When rhombohedral In2GaAlO6 in No. 146 is calculated with GGA-PBEsol, the formation energy is -2.0 eV per atom.

When trigonal ordered Ge0.25Si0.75C in No. 156 (biaxial ε_∥ = -0.5%, (0001) plane) is calculated with GGA-PBEsol, the lattice constant a is 3.099 Å, the lattice constant c is 10.21 Å, the density is 4.008 g/cm³, the mean distance to the nearest neighbour is 1.891 Å, the shortest distance from Ge to its first shell of neighbours is 1.924 Å and the longest distance from Ge to its first shell of neighbours is 1.988 Å.